Computed values

compound	space group	method	computed smallest direct gap [eV]
CsRb3Au4	R-3m	optPBE-vdW	1.838